Simulation summary

surface reaction POF3_ads → PF2O_ads + F_ads on single-crystal Pt(111) by rev-vdW-DF2 (remark: the saddle is mainly another motion than the bond's breaking) → dTS(P-F), breaking bond 1.67 Å, rigid-slab imaginary frequency at the first-order saddle point, given as a positive number 66 1/cm, net Bader charge of the adsorbate at the transition state -0.47 e, zero-point energy contribution to the forward activation barrier -0.04 eV